formula & system & method & remark & solution energy (taking up bixbyite Y2O3 and H2O and giving off monoclinic HfO2) [eV per Y] \\
\hline
a free-standing (001) film of 6 cation layers cut from polar orthorhombic (Pca21) HfO2 & polar axis c, 1×2 cell, with 2 × (OH⁻ added on the positive face and H⁺ added on the negative face), doped with 1 Y for Hf and 1 interstitial H per 52 Å² cell, dopants in the middle layers & r²SCAN on r²SCAN+rVV10 geometries & not checked against measurements; includes a lasting rearrangement of the host & -0.003 \\